Ti-Ta-Al compound TiTaAl₆ [C2/m] / PBEsol / shortest Ti–neighbor distance in the first coordination shell 2.682 angstrom / maximum first-shell bond length around titanium 2.875 angstrom
potassium scandium hafnium oxide (KScHf₂O₆) [Amm2] / PBEsol / formation energy per atom -3.22 eV per atom
SiGe [Pmma] / PBEsol / mean atomic volume 21.4 Å^3/atom
Cd4Hg4Te7Se [P3m1], +2.4% biaxial strain in the (10-10) plane / Stillinger-Weber (force field) / strain-induced change in total energy 8.332 meV/atom / average of the two in-plane principal stresses (tension taken as positive) 1.665 GPa
tantalum niobium nitride (TaNbN) [P4/nmm] / PBE / electronic density of states near the Fermi level (within about 0.2 eV) 0.574 states/eV per atom
α-quartz silica [P3₂21], +1% equibiaxial strain in (0001) / PBE (remark: doubtful: the differences between the cells may be largely numerical noise or rounding) / m_e* 0.54 m_e; vs lab value: SiO2 (amorphous): electron mass = 0.5 m_e (film, tunnelling effective mass, thermally grown thin oxide, Fowler-Nordheim tunnelling)
titanium tantalum tin selenide (TiTaSnSe₆) [P3m1], external pressure of 4 GPa / PBE+D3(BJ) / lattice constant a 3.537 angstrom / unit-cell edge length c 17.26 angstrom / density 7.295 g/cm³ / average distance from each atom to its closest neighbor 2.595 angstrom / average Se-site bond length (3 nearest neighbors) 2.596 angstrom
barium palladium arsenide (BaPd₂As₂) [C2/m] / PET-OMat-S (machine-learned potential) / mean atomic volume 21.8 Å^3/atom